Simulation summary

Zr3Co3ZnHg2 (Amm2) by r2SCAN (remark: doubtful) -> enthalpy of formation -0.17 eV per atom
Ru6Al5P (Immm), neutral Al vacancy (site 1 of 3), 24-atom cell, from the pure elements by r²SCAN+D3(BJ)-ATM -> energy of formation 3.76 eV